When ordered CuAlS1.5Te0.5 in C2 is calculated with PET-MAD-S 1.6 (machine-learned potential), the shear modulus (VRH average) is 30.93 GPa, the E_VRH is 81.24 GPa, the Poisson's ratio (Hill) is 0.313, the vL (polycrystal) is 5.245 km s⁻¹, the S-wave velocity of the polycrystalline material is 2.735 km s⁻¹ and the Debye temperature from elastic constants is 333.9 K.
When Hf4Ni7PdSn4 intermetallic in P-43m is calculated with PET-OMat-S (machine-learned potential), the shear modulus (VRH average) is 45.40 GPa, the E_VRH is 123.7 GPa, the highest zone-center phonon frequency of the computed cell is 194.3 1/cm, the HfPd2Sn–HfNi2Sn mixing energy (Fm-3m endmembers as reference) is 11.36 meV/atom, the Poisson's ratio (Hill) is 0.362 and the vL (polycrystal) is 4.319 km s⁻¹.
We ran PET-OMat-S (machine-learned potential) on IrCoGa2 intermetallic in P4/mmm and found that its shear modulus (VRH average) is 70.85 GPa, its E_VRH is 188.8 GPa, its second-order elastic constant C11 is 272.2 GPa, its second-order elastic constant C12 is 149.1 GPa, its second-order elastic constant C13 is 143.7 GPa and its second-order elastic constant C33 is 273.4 GPa.
When Y2RuFe3 in P63/mmc is calculated with r2SCAN meta-GGA (remark: doubtful), the shear modulus (VRH average) is 41.58 GPa, the E_VRH is 110.8 GPa, the second-order elastic constant C11 is 163.9 GPa, the second-order elastic constant C12 is 79.16 GPa, the second-order elastic constant C13 is 78.15 GPa and the second-order elastic constant C33 is 194.6 GPa.
When ordered Mg0.75Hg0.25Te0.5Se0.5 in Cmm2 is calculated with PET-OMat-S (machine-learned potential), the shear modulus (VRH average) is 13.90 GPa, the E_VRH is 37.15 GPa, the highest zone-center phonon frequency of the computed cell is 278.4 1/cm, the Mg3HgTe4–Mg3HgSe4 mixing energy (P-43m endmembers as reference) is 11.89 meV/atom, the Poisson's ratio (Hill) is 0.336 and the vL (polycrystal) is 3.513 km s⁻¹.
When CuAl2Se3I in Cm is calculated with PET-OMat-S+D3(BJ) (machine-learned potential), the shear modulus (VRH average) is 23.10 GPa, the E_VRH is 58.83 GPa, the Poisson's ratio (Hill) is 0.273, the vL (polycrystal) is 3.991 km s⁻¹, the S-wave velocity of the polycrystalline material is 2.230 km s⁻¹ and the Debye temperature from elastic constants is 254.2 K.
When the yttrium scandium arsenide Y4ScAs5 in I4/m is calculated with PET-OMat-S (machine-learned potential), the shear modulus (VRH average) is 47.79 GPa, the E_VRH is 118.0 GPa, the second-order elastic constant C11 is 159.2 GPa, the second-order elastic constant C12 is 38.84 GPa, the second-order elastic constant C13 is 24.41 GPa and the second-order elastic constant C33 is 172.1 GPa.
When Fr3KBrCl3 in Amm2 is calculated with DFT (PBEsol), the shear modulus (VRH average) is 6.40 GPa, the E_VRH is 16.69 GPa, the highest zone-center phonon frequency of the computed cell is 142.4 1/cm, the Fr3KBr4–Fr3KCl4 mixing energy (Cmmm endmembers as reference) is 0.175 meV/atom, the Poisson's ratio (Hill) is 0.305 and the vL (polycrystal) is 2.261 km s⁻¹.
When Cu3NiV4O14 in P1 is calculated with MACE-MPA-0 (machine-learned potential), the shear modulus (VRH average) is 25.22 GPa, the E_VRH is 65.38 GPa, the highest zone-center phonon frequency of the computed cell is 893.0 1/cm, the Cu2V2O7–Ni2V2O7 mixing energy (C2/c endmembers as reference) is 5.167 meV/atom, the Poisson's ratio (Hill) is 0.296 and the vL (polycrystal) is 4.900 km s⁻¹.
When ordered Sn0.25Ge0.75Se2 in C2 is calculated with HSE06 hybrid DFT, the shear modulus (VRH average) is 10.95 GPa, the E_VRH is 26.89 GPa, the Poisson's ratio (Hill) is 0.228, the vL (polycrystal) is 2.631 km s⁻¹, the S-wave velocity of the polycrystalline material is 1.562 km s⁻¹ and the Debye temperature from elastic constants is 166.0 K.
When the yttrium lutetium nitride YLuN2 in P-3m1 is calculated with PET-OMAD-S (machine-learned potential), the shear modulus (VRH average) is 126.2 GPa, the E_VRH is 308.4 GPa, the second-order elastic constant C11 is 355.6 GPa, the second-order elastic constant C12 is 111.6 GPa, the second-order elastic constant C13 is 97.25 GPa and the second-order elastic constant C33 is 337.5 GPa.
We ran MACE-MPA-0 (machine-learned potential) on Co5Pt2 intermetallic in C2/m and found that its shear modulus (VRH average) is 107.9 GPa, its E_VRH is 279.2 GPa, its Poisson's ratio (Hill) is 0.294, its vL (polycrystal) is 5.328 km s⁻¹, its S-wave velocity of the polycrystalline material is 2.878 km s⁻¹ and its Debye temperature from elastic constants is 412.4 K.
When the zinc molybdenum nitride ZnMoN2 in P6_3/mmc is calculated with DFT (PBEsol), the shear modulus (VRH average) is 114.2 GPa, the E_VRH is 301.1 GPa, the second-order elastic constant C11 is 530.4 GPa, the second-order elastic constant C12 is 201.2 GPa and the second-order elastic constant C13 is 137.4 GPa.
When Ti6CoGa2 in P-62m is calculated with PET-OMat-S (machine-learned potential), the shear modulus (VRH average) is 59.78 GPa, the E_VRH is 153.6 GPa, the second-order elastic constant C11 is 200.0 GPa, the second-order elastic constant C12 is 77.65 GPa, the second-order elastic constant C13 is 86.03 GPa and the second-order elastic constant C33 is 173.0 GPa.
When Al2B2P3Sb in R3m is calculated with PET-OMat-S (machine-learned potential), the shear modulus (VRH average) is 60.71 GPa, the E_VRH is 150.1 GPa, the second-order elastic constant C11 is 171.9 GPa, the second-order elastic constant C12 is 49.84 GPa, the second-order elastic constant C13 is 46.88 GPa and the second-order elastic constant C33 is 229.1 GPa.
We ran DFT (PBEsol) on V14PdIr intermetallic in Pm-3m and found that its shear modulus (VRH average) is 55.78 GPa, its E_VRH is 154.2 GPa, its highest zone-center phonon frequency of the computed cell is 334.7 1/cm, its V7Ir–V7Pd mixing energy (Im-3m endmembers as reference) is -3.780 meV/atom, its Poisson's ratio (Hill) is 0.382 and its vL (polycrystal) is 6.015 km s⁻¹.
We ran PET-OMAD-S (machine-learned potential) on Sn3Ge4S3Te4 in Cm and found that its shear modulus (VRH average) is 21.70 GPa, its E_VRH is 54.78 GPa and its Poisson's ratio (Hill) is 0.263.
When AgBC4N4 (silver tetracyanoborate) in P-43m is calculated with PET-MAD-S 1.6 (machine-learned potential), the shear modulus (VRH average) is 3.25 GPa, the E_VRH is 9.51 GPa, the second-order elastic constant C11 is 42.73 GPa, the second-order elastic constant C12 is 41.09 GPa, the second-order elastic constant C44 is 7.36 GPa and the Poisson's ratio (Hill) is 0.462.
When HfTi2Ru4Al in Pmmm is calculated with MACE-MPA-0 (machine-learned potential), the shear modulus (VRH average) is 111.9 GPa, the E_VRH is 286.2 GPa, the Hf3Ru4Al–Ti3Ru4Al mixing energy (Pmmm endmembers as reference) is 29.21 meV/atom, the Poisson's ratio (Hill) is 0.279, the vL (polycrystal) is 6.113 km s⁻¹ and the S-wave velocity of the polycrystalline material is 3.384 km s⁻¹.
We ran DFT (PBEsol) on the barium tin oxide BaSn3O4 in P-62c and found that its shear modulus (VRH average) is 21.68 GPa, its E_VRH is 55.36 GPa, its second-order elastic constant C11 is 54.08 GPa and its second-order elastic constant C12 is 33.67 GPa.
We ran PET-OMat-S (machine-learned potential) on HfAuIn intermetallic in I4/mmm and found that its shear modulus (VRH average) is 22.21 GPa, its E_VRH is 60.82 GPa, its second-order elastic constant C11 is 106.5 GPa, its second-order elastic constant C12 is 46.77 GPa, its second-order elastic constant C13 is 69.26 GPa and its second-order elastic constant C33 is 127.9 GPa.
We ran DFT-LDA on KH in Fm-3m and found that its shear modulus (VRH average) is 12.64 GPa, its E_VRH is 30.58 GPa, its second-order elastic constant C11 is 39.90 GPa, its second-order elastic constant C12 is 6.40 GPa, its second-order elastic constant C44 is 10.45 GPa and its Poisson's ratio (Hill) is 0.210.
When Ag2ZnSnS4 (AZTS) in I-42m is calculated with MACE-MPA-0+D3(BJ) (machine-learned potential), the shear modulus (VRH average) is 14.15 GPa, the E_VRH is 39.39 GPa, the second-order elastic constant C11 is 64.65 GPa, the second-order elastic constant C12 is 55.67 GPa, the second-order elastic constant C13 is 56.73 GPa and the second-order elastic constant C33 is 84.91 GPa.
We ran MACE-MPA-0 (machine-learned potential) on SrCa3Rh2Ag2N2 in Fmmm and found that its shear modulus (VRH average) is 30.43 GPa, its E_VRH is 77.93 GPa, its highest zone-center phonon frequency of the computed cell is 609.8 1/cm, its Ca2RhAgN–Sr2RhAgN mixing energy (P4/mmm endmembers as reference) is 13.33 meV/atom, its Poisson's ratio (Hill) is 0.280 and its vL (polycrystal) is 4.287 km s⁻¹.